Calculations on Tl3La2TbS6 (C2/m) with r²SCAN+rVV10 yield a cell volume per atom of 27.9 Å^3/atom.
With r2SCAN meta-GGA, we obtain for EuMnOSe (Cmc21) a hole effective mass along c of 19 mₑ.
With r2SCAN meta-GGA, we obtain for Ag3B6O10I (Pnma) an average Bader charge of Ag of 0.56 e, an average Bader charge of B of 2.44 e, an average Bader charge of O of -1.61 e and an average Bader charge of I of -0.17 e.
Calculations on NaW2O5(AsO4) (P2_12_12_1) with r2SCAN meta-GGA yield a density of states effective mass for electrons of 2.4 mₑ, an electron effective density of states (Nc) at room temperature of 9.2e+19 cm^-3, an energy offset of the second conduction band from the first of 0.00 eV, a mh* of 4.9 mₑ, a density of states effective mass of holes of 5.4 mₑ and a valence-band effective DOS at room temperature of 3.1e+20 cm^-3.